Simulation summary

r2SCAN on HSE06 geometries predicts that an indium–tantalum defect pair (In_Hf–Ta_Hf) in monoclinic HfO2 (#14) (charge +1, spin 1/2, about C1 symmetry, nucleus: O with 3 Hf at 2.04 to 2.19 Å, 2.7 Å from the atom with the most spin) (remark: the sign means little, as η is near 1) has an eQV_zz/h at the ¹⁷O nucleus of -1.77 MHz.